{"formula": "monoclinic gallium sesquioxide", "case": "P_O defect, O site type: 3 × Ga at mean 1.91 Å, spin polarization 1 μB at q = 0 and 0 μB at q = -1", "xc": "HISS", "remark": "one charge is never the lowest (negative U); the host also self-traps holes; from an extrapolated curve; such barriers missed their lab check, and real ones can be far lower", "classical hole trapping barrier from configuration-coordinate potential energy curves, defect charge -1 before capture [eV]": 1.51}